DFT results

Q: What does r2SCAN give for interstitial He in Ni2Si (space group Pnma) (most stable site, He next to 2 Ni, host Ni displaced off the lattice sites)?
A: The net Bader charge of helium is -0.10 e and the Bader atomic volume of helium is 3.6 Å³.

Task: estimate the r2SCAN result for interstitial He in Ni3Al (space group Pm-3m) (most stable site, He next to 6 Ni) (remark: run without spin, though r2SCAN would give the crystal moments).
Answer: net Bader charge of helium -0.13 e and Bader atomic volume of helium 3.2 Å³

Task: estimate the r2SCAN result for helium trapped by the tantalum vacancy in trigonal Ta2N (space group P-31m) (He coordinated by 3 N).
Answer: net Bader charge of helium -0.08 e and Bader atomic volume of helium 5.6 Å³